Calculated properties

With r²SCAN+D3(BJ), we obtain for Te(Se) (site 3 of 3) in Sb4Se3 [R-3m] (16.7% Te) a density of states N(E) averaged over approximately EF ± 0.4 eV of 0.098 states/eV per atom.